Computed values

compound  symmetry  case  theory  result
Sn2Se3  R-3c  -  r²SCAN+rVV10  N(E<sub>F</sub>) 0.56 per eV per atom
SrLuCuSe2S  Cmcm  -  r2SCAN  number of electrons in occupied 5d states per Lu atom 2.0; number of electrons in occupied 4f states per Lu atom 14; centre of gravity of the occupied Lu 4f states with respect to the top of the valence band -4.81 eV; number of electrons in occupied 3d states per Cu atom 9.7; centre of gravity of the occupied Cu 3d states with respect to the top of the valence band -1.97 eV; number of electrons in occupied 4p states per Se atom 5.0
C6H12CuN4OS2  Cc  -  r²SCAN+rVV10  avg. Bader charge (Cu) 1.16 e; avg. Bader charge (C) 0.42 e; avg. Bader charge (O) -1.17 e; avg. Bader charge (N) -1.26 e; avg. Bader charge (H) 0.19 e; avg. Bader charge (S) 0.15 e
CsCoF6  C2/m  -  r²SCAN+U  largest sphere-integrated spin magnetic moment 1.57 μB
C<sub>7</sub>H<sub>6</sub>N<sub>2</sub>  #4  -  r²SCAN+rVV10  E<sub>form</sub> 0.02 eV/atom
C<sub>16</sub>H<sub>12</sub>O<sub>5</sub>  #2  -  r²SCAN+rVV10 shifted to the HSE06 gap  refractive index at 589 nm nearly parallel to a* 1.59; RI at 589 nm (36° from the c axis) 2.23; refractive index at 589 nm in a direction 29° from the b axis 2.42
Sr<sub>4</sub>As  #221  -  r²SCAN+rVV10  As magnetic moment 0.05 μB
HfSnS<sub>3</sub>  #11  -  r²SCAN+rVV10  theoretical minimum direct band gap 0.72 eV; theoretical band-gap energy (incl. SOC) 0.56 eV
C<sub>3</sub>H<sub>11</sub>Br<sub>3</sub>InNSi  #14  -  r²SCAN+rVV10  minimum nitrogen–hydrogen bond distance d<sub>min</sub> 1.03 Å; minimum hydrogen–carbon bond distance d<sub>min</sub> 1.09 Å; minimum nitrogen–silicon bond distance d<sub>min</sub> 1.83 Å; minimum nitrogen–indium bond distance d<sub>min</sub> 2.19 Å; minimum indium–bromine bond distance d<sub>min</sub> 2.50 Å
Ir2Cu3  R-3m  -  r2SCAN  N(E<sub>F</sub>) 0.60 per eV per atom
Ti<sub>3</sub>Ge  #63  -  r2SCAN  d(log moment)/d(log volume) 11.8; bulk modulus B 125 GPa
Sr<sub>4</sub>Te<sub>2</sub>SeS  #10  -  HSE06  theoretical minimum direct band gap 2.45 eV; theoretical band-gap energy (incl. SOC) 2.19 eV; theoretical lowest direct energy gap with spin–orbit effects 2.19 eV
Ba<sub>3</sub>MnPu<sub>2</sub>O<sub>9</sub>  #164  -  r²SCAN+U  magnetic moment per atom 0.00 μB per atom
Na<sub>2</sub>Mg<sub>2</sub>P<sub>3</sub>O<sub>9</sub>N  #198  -  r2SCAN  second-order elastic constant C<sub>11</sub> 103 GPa; second-order elastic constant C<sub>12</sub> 59.9 GPa; second-order elastic constant C<sub>44</sub> 56.8 GPa
FrAs4O6I  P6/mmm  -  HSE06  theoretical minimum direct band gap 4.17 eV; theoretical band-gap energy (incl. SOC) 3.50 eV; theoretical lowest direct energy gap with spin–orbit effects 4.09 eV
Sr2Rh3AgBi4  P-4m2  -  r²SCAN+rVV10  perceptual lightness L* 72; a* 1; b* value 18; C* (CIELAB color) 18
TlNi(BO3)2  R-3  -  HSE06  theoretical minimum direct band gap 1.81 eV; theoretical band-gap energy (incl. SOC) 1.71 eV
LaScAu2  P4/mmm  -  r2SCAN  volume per atom 22.5 Å³/atom
Ba<sub>3</sub>(VO)<sub>2</sub>(PO<sub>4</sub>)<sub>4</sub>  #2  -  r2SCAN  B<sub>0</sub> 58 GPa
TiNiAl  #189  -  r2SCAN  resistivity × MFP, worst axis 159 ×10⁻¹⁶ Ω m²
TlSn<sub>2</sub>(PO<sub>4</sub>)<sub>3</sub>  #167  -  r2SCAN  V<sub>zz</sub>(Tl) -13.1 ×10²¹ V/m²; η of the EFG at Tl 0.00; V<sub>zz</sub>(Sn) -1.51 ×10²¹ V/m²; η of the EFG at Sn 0.00; V<sub>zz</sub>(P) -0.68 ×10²¹ V/m²; η of the EFG at P 0.62
Ni<sub>6</sub>SnSb  #25  recoil-free γ-ray resonance absorption by antimony-121  r2SCAN  δ<sub>IS</sub> (Sb, rel. to InSb) 3.63 mm/s; eQV_zz(Sb) -0.75 mm/s; V<sub>zz</sub>(Sb) 1.71 ×10²¹ V/m²; η of the EFG at Sb 0.12
sodium yttrium oxide (NaYO<sub>2</sub>)  #166  -  r2SCAN  minimum yttrium–oxygen bond distance d<sub>min</sub> 2.29 Å; minimum sodium–oxygen bond distance d<sub>min</sub> 2.52 Å
Ta2V3Ir  P63/mmc  -  r2SCAN  bare intraband plasma frequency ħω_p 3.16 eV; smallest principal Drude plasma energy ħω_p 2.58 eV; lowest bulk plasmon energy 19.87 eV; solar absorptance of an opaque sample 39 %; T<sub>vis</sub> of a 10 nm film 13 %; bandwidth of hyperbolic dispersion 0.00 eV
Hf6AuSn  Pm-3  -  r2SCAN  V<sub>zz</sub>(Hf) 16.6 ×10²¹ V/m²; η of the EFG at Hf 0.88; absolute value of eQV_zz/h at the hafnium nucleus 1351 MHz; position of the highest-frequency peak in the hafnium NQR spectrum 265 MHz; V<sub>zz</sub>(Au) 0.00 ×10²¹ V/m²; V<sub>zz</sub>(Sn) 0.00 ×10²¹ V/m²
Rh<sub>2</sub>SnSi  #59  -  r2SCAN  real part of the dielectric function at 633 nm -1.2; imaginary part of the relative permittivity at 633 nm 14
PdAu<sub>2</sub>Bi<sub>2</sub>Sb<sub>2</sub>  #12  -  r²SCAN+rVV10  avg. Bader charge (Pd) -0.46 e; avg. Bader charge (Au) -0.54 e; avg. Bader charge (Bi) 0.46 e; avg. Bader charge (Sb) 0.31 e
Hf<sub>2</sub>TaNbC<sub>4</sub>  #10  -  r2SCAN  ω<sub>p</sub> 5.98 eV; square root of the mean-square Fermi velocity 7.50 ×10⁵ m/s; λ × ρ<sub>0</sub> 10.6 ×10⁻¹⁶ Ω m²; smallest principal plasma frequency 5.87 eV; plasma frequency along the direction where it is highest 6.13 eV; product of bulk resistivity and mean free path (ρ<sub>0λ</sub>) along the optimal axis 10.1 ×10⁻¹⁶ Ω m²
VCr5Ge2  P-4m2  -  r2SCAN  d(log moment)/d(log volume) 12.7; bulk modulus B 219 GPa
Pt<sub>2</sub>NbGa  #194  -  r2SCAN  avg. Bader charge (Pt) -1.14 e; avg. Bader charge (Nb) 1.59 e; avg. Bader charge (Ga) 0.68 e
Ta<sub>2</sub>Ru<sub>2</sub>SbAs  #6  -  r2SCAN  avg. Bader charge (Ta) 1.38 e; avg. Bader charge (Ru) -1.05 e; avg. Bader charge (Sb) -0.13 e; avg. Bader charge (As) -0.54 e
Rb<sub>3</sub>Mg<sub>2</sub>PaSe<sub>6</sub>  #12  -  r²SCAN+rVV10  centre of gravity of the occupied Se 4p states with respect to the top of the valence band -1.34 eV